Pb3SnO4 in I4mm was studied in r2SCAN (remark: doubtful: it includes the strain energy of another functional's geometry), where its energy relative to the P4mm order equals -17.85 meV/atom.
Zr2CN in P4/mmm, #123 (P4/mmm chemical order, 67% hetero-pairs) was studied in PET-OMAD-S (machine-learned potential), where its energy relative to the P4mm order equals -12.46 meV/atom.
Within PET-OMat-S (machine-learned potential), ScLuCsCAs in Pmm2, #25 is found to have an energy relative to the P4mm order of -6.123 meV/atom.
Within r2SCAN+D3(BJ)-ATM, Cd2AgCCl in Imma, #74 (Cm ordering) is found to have an energy relative to the P4mm order of -11.09 meV/atom.
Within PBEsol, HgSnPb2Te4 in Imm2, #44 is found to have an energy relative to the P4mm order of -0.992 meV/atom.
Within r2SCAN+rVV10, Zn2Mn3Cr3C2 in P-4m2, #115 (remark: doubtful) is found to have an energy relative to the P4mm order of 14.07 meV/atom.
Within LDA, AlGa2ScN4 in Cm, #8 (remark: doubtful: it includes the strain energy of another functional's geometry) is found to have an energy relative to the P4mm order of -14.36 meV/atom.